amorphous Si3N4 with surface densities of 4.3 NH2 and 4.3 NH per nm², reaction [C2H3O2]* + Mo(cht)(CO)3 → [C2H3O2]Mo(cht)(CO)2* + CO (Mo(cht)(CO)3 = tricarbonyl(cycloheptatriene)molybdenum) at a full inhibitor layer of acetic acid (bound by AcOH + NH2* → C2H3O2* + NH3; 4.3 per nm²), less one molecule per cell,, 1.16 nm² cell by ωB97M-V//r²SCAN+rVV10 (remark: not checked against measurements; its edge-sharing tetrahedra may be unusually reactive; one patch of a glass that a learned potential made; the slab has a lower form) -> energy change of reaction from isolated reactants to adsorbed products -0.18 eV
an isolated pair of neutral Cs and Pb atoms, lowest electronic state found, relative to the separate atoms by scalar-relativistic Hartree-Fock (remark: not checked against measurements) -> interatomic potential at 0.9 Å 629.3 eV, interatomic potential at 1 Å 404.2 eV, interatomic potential at 1.1 Å 264.5 eV
hydroxylated monoclinic ZrO2(-111), with 4.5 bridging OH per nm², etch step *Zr + *OH + HCl(g) + H2O(g) → *Zr-Cl + H2O(g) + H2O(g) (HCl turning OH into H2O, with H2O as the proton's relay), 1.33 nm² cell by ωB97M-V//r²SCAN+rVV10 (remark: not checked against measurements; a better way to the gas may need less; no saddle was found) -> overall activation energy with desorption included, taken as the largest climb from any state to a later one 2.38 eV
CH3CC adsorption on Si-terminated MnP-type RhSi(011), axes ordered b < a < c by r²SCAN+rVV10//rev-vdW-DF2 (remark: the same calculation in rev-vdW-DF2 missed its lab check) -> formation energy with CH4(g) and H2(g) as reference states 3.96 eV